First-principles data

InScS₃ (Cmc2₁, orthorhombic) was studied in optB86b-vdW, where its density equals 3.66 g/cm³ and its energy above competing phases equals 51 meV/atom.
Cu₂BaTe₂ (Pnma, orthorhombic) was studied in r²SCAN, where its density equals 6.67 g/cm³, its energy above competing phases equals 28 meV/atom and its cohesive energy equals 3.74 eV/atom.
Within r²SCAN, SrNi2Si2N (I4/mmm) is found to have a density of 5.27 g/cm³, an energy above competing phases of 25 meV/atom, a cohesive energy of 5.03 eV/atom and a states at Fermi level of 0.32 per eV per atom.
Within r2SCAN+rVV10, BiAlCdTe (R3m, rhombohedral) is found to have a density of 5.98 g/cm³ and a cohesive energy of 2.77 eV/atom.
Within r²SCAN, alpha-BeH2 (Ibam) is found to have a density of 0.78 g/cm³, an energy above competing phases of -90 meV/atom and a cohesive energy of 2.91 eV/atom. When BeH2 (amorphous) is measured, the density is 0.65 g/cm³ (298 K).
PdMnGe (P6̄2m, hexagonal) was studied in r²SCAN, where its density equals 8.42 g/cm³, its energy above competing phases equals -23 meV/atom, its cohesive energy equals 4.14 eV/atom and its states at Fermi level equals 0.41 per eV per atom.
Nb₂Cu₂O₇ (C2/c, monoclinic) was studied in r2SCAN+U, where its density equals 4.69 g/cm³ and its energy above competing phases equals 85 meV/atom.
Within r²SCAN, AlSiTe (R3̄m, rhombohedral) is found to have a density of 3.61 g/cm³, an energy above competing phases of 1 meV/atom and a cohesive energy of 3.82 eV/atom.
CaBi2O5 (Pbca) was studied in r2SCAN+rVV10, where its density equals 7.39 g/cm³, its energy above competing phases equals 14 meV/atom and its cohesive energy equals 4.43 eV/atom.
Within r2SCAN+rVV10, Bi₅Rh₃Ca₂ (Cmc2₁, orthorhombic) is found to have a density of 10.11 g/cm³, an energy above competing phases of 48 meV/atom, a cohesive energy of 3.91 eV/atom and a states at Fermi level of 0.66 per eV per atom.
Within r2SCAN+rVV10, Nb2Se (C2/m) is found to have a density of 7.90 g/cm³, an energy above competing phases of -22 meV/atom, a cohesive energy of 6.05 eV/atom and a states at Fermi level of 0.51 per eV per atom.
Within r²SCAN, SnCd₂GeN₄ (Pmn2₁, orthorhombic) is found to have a density of 6.86 g/cm³, an energy above competing phases of 94 meV/atom and a cohesive energy of 3.52 eV/atom.